orthorhombic FeCaN3 (Cmcm, No. 63)
functional: DFT-PBEsol
average DOS within approximately ±0.2 eV of the Fermi level: 0.600 states/eV per atom

AuRh7 (Fm-3m)
functional: AM05
average DOS within approximately ±0.2 eV of the Fermi level: 1.682 states/eV per atom

hexagonal ScP (P-6m2, No. 187), -3% uniaxial deformation along [11-20]
functional: DFT-r2SCAN
average DOS within approximately ±0.2 eV of the Fermi level: 0.082 states/eV per atom
strain energy Es: 8.289 meV atom⁻¹
axial stress under uniaxial loading (tensile positive): -4.475 GPa

rhombohedral Co3FeSc2 (R-3m, No. 166), (0001) plane strained biaxially by -0.8%
functional: DFT-PBEsol
average DOS within approximately ±0.2 eV of the Fermi level: 1.166 states/eV per atom
spin polarization ratio near the Fermi energy: -17.20 %
largest on-site spin moment: 1.748 μ_B
magneto-crystalline anisotropy energy per atom (positive values indicate an easy axis): -0.061 meV atom⁻¹
MCA energy density (+ easy axis, − easy plane): -0.756 MJ/m³
orbital moment m_orb of the most strongly magnetic element: 0.042 μ_B

orthorhombic GaAgCu4 (Cmmm, No. 65), lattice fixed to that of Au4AgGa
functional: DFT-PBEsol
average DOS within approximately ±0.2 eV of the Fermi level: 0.352 states/eV per atom

ZrVGe (I4/mmm)
functional: BEEF-vdW
average DOS within approximately ±0.2 eV of the Fermi level: 0.585 states/eV per atom

tetragonal Al6IrY (P4/mmm, No. 123)
functional: vdW-DF2
average DOS within approximately ±0.2 eV of the Fermi level: 0.350 states/eV per atom

tetragonal Mo6AlNb (P4/mmm, No. 123)
functional: DFT-r2SCAN
average DOS within approximately ±0.2 eV of the Fermi level: 0.824 states/eV per atom

CoCuAl (P3m1)
functional: DFT (LDA)
average DOS within approximately ±0.2 eV of the Fermi level: 0.711 states/eV per atom
spin polarization ratio near the Fermi energy: -41.42 %
largest on-site spin moment: 1.618 μ_B

monoclinic ZrHf2Se4Te2 (C2/m, No. 12)
functional: DFT (LDA)
average DOS within approximately ±0.2 eV of the Fermi level: 0.164 states/eV per atom

PdIr3Ge2 (P-6m2)
functional: DFT-r2SCAN
average DOS within approximately ±0.2 eV of the Fermi level: 0.410 states/eV per atom

rhombohedral Sn2NiCoIn2 (R3m, No. 160)
functional: SCAN
average DOS within approximately ±0.2 eV of the Fermi level: 0.549 states/eV per atom

monoclinic TiZrTe4 (P2/m, No. 10), (100) plane strained biaxially by -2.4%
functional: rev-vdW-DF2
remark: doubtful: the average over energy may be far from the value at the Fermi level itself, and can even change the other way
average DOS within approximately ±0.2 eV of the Fermi level: 0.385 states/eV per atom

tetragonal Cu4Pd5 (I4/mmm, No. 139)
functional: DFT (LDA)
average DOS within approximately ±0.2 eV of the Fermi level: 0.779 states/eV per atom

monoclinic Au2Ag5 (C2/m, No. 12), (100) plane strained biaxially by -2%
functional: DFT-PBEsol
average DOS within approximately ±0.2 eV of the Fermi level: 0.262 states/eV per atom
strain energy Es: 6.624 meV atom⁻¹
mean biaxial stress (tension positive): -3.053 GPa

trigonal SnAg2STe2 (P3m1, No. 156)
functional: DFT-r2SCAN
average DOS within approximately ±0.2 eV of the Fermi level: 0.596 states/eV per atom

rhombohedral Ti2Se3 (R-3m, No. 166)
functional: DFT (LDA)
average DOS within approximately ±0.2 eV of the Fermi level: 0.932 states/eV per atom

trigonal CoMgK2H6 (P-3m1, No. 164), external pressure of 10 GPa
functional: AM05
average DOS within approximately ±0.2 eV of the Fermi level: 0.282 states/eV per atom

cubic AlNiTcTi (F-43m, No. 216)
functional: mTASK
average DOS within approximately ±0.2 eV of the Fermi level: 0.081 states/eV per atom

tetragonal GaAu4Ca2Ge3 (P-4m2, No. 115), -0.5% uniaxial deformation along [001]
functional: DFT (LDA)
average DOS within approximately ±0.2 eV of the Fermi level: 0.422 states/eV per atom

hexagonal AlZnV4C2 (P-6m2, No. 187), +1% uniaxial deformation along [1-100]
functional: OFR2
average DOS within approximately ±0.2 eV of the Fermi level: 0.597 states/eV per atom

AuSi2 (I4/mmm)
functional: DFT-HSE06
average DOS within approximately ±0.2 eV of the Fermi level: 0.403 states/eV per atom
⟨vF⟩: 11.04 10⁵ m/s

hexagonal HfU2 (P6/mmm, No. 191)
functional: LAK
average DOS within approximately ±0.2 eV of the Fermi level: 1.692 states/eV per atom
⟨vF⟩: 2.051 10⁵ m/s

tetragonal CoVGe2 (P4/nmm, No. 129)
functional: DFT-HSE06
average DOS within approximately ±0.2 eV of the Fermi level: 0.404 states/eV per atom

trigonal TiWSiC3 (P3m1, No. 156)
functional: DFT-r2SCAN
average DOS within approximately ±0.2 eV of the Fermi level: 0.353 states/eV per atom
isotropic shear modulus μ (Hill approximation): 54.16 GPa
VRH Young's modulus: 149.7 GPa
second-order elastic constant C11: 354.1 GPa
second-order elastic constant C12: 141.2 GPa
second-order elastic constant C13: 126.8 GPa

monoclinic MoSeTe (C2/m, No. 12)
functional: vdW-DF3-opt1
average DOS within approximately ±0.2 eV of the Fermi level: 0.394 states/eV per atom

Co2ZrSi2 (I4/mmm)
functional: WC
average DOS within approximately ±0.2 eV of the Fermi level: 0.528 states/eV per atom

Nb4RhCu (Cmmm)
functional: DFT (LDA)
average DOS within approximately ±0.2 eV of the Fermi level: 0.982 states/eV per atom

L12 InAg3, +2.4% uniaxial deformation along [111]
functional: DFT-r2SCAN
average DOS within approximately ±0.2 eV of the Fermi level: 0.288 states/eV per atom
⟨vF⟩: 12.87 10⁵ m/s
strain energy Es: 3.540 meV atom⁻¹
axial stress under uniaxial loading (tensile positive): 2.386 GPa

cubic SnIrCoMg (F-43m, No. 216), (110) plane strained biaxially by +3%
functional: revTPSS
average DOS within approximately ±0.2 eV of the Fermi level: 0.426 states/eV per atom
⟨vF⟩: 5.192 10⁵ m/s
spin polarization ratio near the Fermi energy: 34.56 %
largest on-site spin moment: 0.739 μ_B

monoclinic Sn4Ni3 (C2/m, No. 12), -2.4% uniaxial deformation along [100]
functional: DFT (LDA)
remark: doubtful: the average over energy may be far from the value at the Fermi level itself, and can even change the other way
average DOS within approximately ±0.2 eV of the Fermi level: 0.417 states/eV per atom

hexagonal Ti2Te (P6_3/mmc, No. 194)
functional: LDA (VWN)
average DOS within approximately ±0.2 eV of the Fermi level: 0.735 states/eV per atom